First-principles data

| compound | space group | functional | result |
|---|---|---|---|
| Ac1 Cs2 I1 O6 | R-3m | DFT (r2SCAN) | average Bader volume of Cs 33.5 Å³; average Bader volume of Ac 22.9 Å³; average Bader volume of I 8.5 Å³; average Bader volume of O 16.0 Å³ |
| AuScS2 | P2/c | DFT (r2SCAN) | average Bader volume of Au 26.2 Å³; average Bader volume of Sc 10.1 Å³; average Bader volume of S 25.2 Å³ |